Crystal & Symmetry & Case & Theory & Maximum n-type power factor at 300 K (τ = 10 fs) [μW/(cm K²)] & Maximum p-type power factor at 300 K (τ = 10 fs) [μW/(cm K²)] \\
\hline
K$_2$RhInH$_6$ & Fm$\bar{3}$m, cubic & temperature: 300, doping: 20 & a relaxation time of 10 fs in r2SCAN & 80.9 & 7.2 \\